Task: estimate the G0W0@r2SCAN result for pseudowollastonite-type strontium metasilicate.
Answer: computed G₀W₀ quasiparticle band gap 7.88 eV